{"compound": "bare Ru(0001)", "system": "reaction [C4H6O]H* + RuO4 → [C4H6O]ORuO2(OH)* at a full inhibitor layer of butanal (bound by butanal → C4H7O* + ½ H2; 3.8 per nm²), 1.57 nm² cell", "method": "r2SCAN+rVV10", "remark": "its electronic state is in doubt", "Bader charge of the reacting C atom at the transition state [e]": 0.80, "Bader charge of the reacting H atom at the transition state [e]": 0.10}
{"compound": "clean Mo(110)", "system": "reaction SiPh(OMe)3 → C9H13O3Si* + H* (by C-H scission; SiPh(OMe)3 = trimethoxy(phenyl)silane), supercell area of 1.12 nm²", "method": "r2SCAN+rVV10", "remark": "crowded by its periodic images", "Bader charge of the reacting C atom at the transition state [e]": 0.24, "Bader charge of the reacting H atom at the transition state [e]": -0.13}
{"compound": "clean W(110)", "system": "reaction Mo(PhEt)2 → C16H19Mo* + H* (by C-H scission; Mo(PhEt)2 = bis(ethylbenzene)molybdenum) at a full inhibitor layer of ethanol (bound by EtOH → C2H5O* + ½ H2; 6.7 per nm²), supercell area of 1.48 nm²", "method": "r2SCAN+rVV10", "remark": "an unconfirmed saddle", "Bader charge of the reacting C atom at the transition state [e]": -0.23, "Bader charge of the reacting H atom at the transition state [e]": -0.18}
{"compound": "clean Pt(111)", "system": "reaction Mo(NtBu)2(NMe2)2 → C12H29MoN4* + H* (by C-H scission; Mo(NtBu)2(NMe2)2 = bis(tert-butylimido)bis(dimethylamido)molybdenum), supercell area of 1.07 nm²", "method": "r2SCAN+rVV10", "remark": "its electronic state is in doubt", "Bader charge of the reacting C atom at the transition state [e]": 0.22, "Bader charge of the reacting H atom at the transition state [e]": 0.11}